First-principles data

A Ga atom (bonded to 4 O at 1.85 to 1.88 Å) (the higher in coupling of 2 such) in amorphous oxide of In and Ga in the atomic ratio 1:5 (defect-free, quenched sample 5) was studied in r²SCAN with semicore states (remark: such values missed their lab check; a learned potential made the glass), where its ⁷¹Ga quadrupole coupling C_Q (eQV_zz/h) equals 13.9 MHz.

A Ga atom (bonded to 5 O at 1.86 to 2.01 Å) in Ga2O3 in the amorphous state (defect-free, quenched sample 5) was studied in r²SCAN with semicore states (remark: such values missed their lab check; a learned potential made the glass), where its ⁷¹Ga quadrupole coupling C_Q (eQV_zz/h) equals 19.4 MHz.

A Ga atom (bonded to 4 O at 1.80 to 1.90 Å) (the lower in coupling of 2 such) in amorphous oxide of Ga and Zn in the atomic ratio 2:1 (defect-free, quenched sample 6) was studied in r²SCAN with semicore states (remark: such values missed their lab check; a learned potential made the glass), where its ⁷¹Ga quadrupole coupling C_Q (eQV_zz/h) equals -25.9 MHz.

A Ga atom (bonded to 5 O; 3.86 Å from the defect) at interstitial H (charge -1; as H on metal; nearest metals Ga at 1.6 Å, Zn at 2.0 Å, Ga at 3.1 Å, Zn at 3.1 Å and Zn at 3.2 Å) in amorphous Ga-Zn oxide (Ga:Zn = 5:1) was studied in r²SCAN (remark: such values missed their lab check; a learned potential made the glass; usually not the lowest form at this charge; includes a lasting rearrangement of the glass), where its ⁷¹Ga quadrupole coupling C_Q (eQV_zz/h) equals 12.1 MHz and its electric-field-gradient (EFG) asymmetry η equals 0.63.

A Ga atom (bonded to 4 O; 3.36 Å from the defect) at interstitial H (charge -1; as H on metal; nearest metals Zn at 1.6 Å, Zn at 1.8 Å, Ga at 3.1 Å, Ga at 3.2 Å and Zn at 3.3 Å) in amorphous oxide of Ga and Zn in the atomic ratio 1:1 was studied in r²SCAN (remark: such values missed their lab check; a learned potential made the glass; usually not the lowest form at this charge), where its ⁷¹Ga quadrupole coupling C_Q (eQV_zz/h) equals 16.2 MHz and its electric-field-gradient (EFG) asymmetry η equals 0.86.

A Ga atom (bonded to 4 O; 3.79 Å from the defect) at an O vacancy (charge +2; the missing O was bonded to 3 Ga; nearest metals Ga at 2.4 Å, Ga at 2.8 Å, Ga at 2.9 Å, Ga at 3.2 Å and Ga at 3.3 Å) in amorphous multicomponent oxide with In, Ga and Zn cations in a mole ratio of 1:4:1 was studied in r²SCAN (remark: such values missed their lab check; a learned potential made the glass; includes a lasting rearrangement of the glass), where its ⁷¹Ga quadrupole coupling C_Q (eQV_zz/h) equals 14.3 MHz and its electric-field-gradient (EFG) asymmetry η equals 0.71.

Within r²SCAN, a Ga atom (bonded to 4 O; 3.93 Å from the defect) at an O vacancy holding two H (charge +2; as one H on metal and a hydroxyl; the missing O was bonded to 1 In and 2 Ga; nearest metals Ga at 1.8 Å, Ga at 2.0 Å, In at 2.6 Å, In at 3.3 Å and In at 3.3 Å) in amorphous oxide of In and Ga in the atomic ratio 2:1 (remark: such values missed their lab check; a learned potential made the glass; includes a lasting rearrangement of the glass) is found to have a ⁷¹Ga quadrupole coupling C_Q (eQV_zz/h) of 27.6 MHz and an electric-field-gradient (EFG) asymmetry η of 0.60.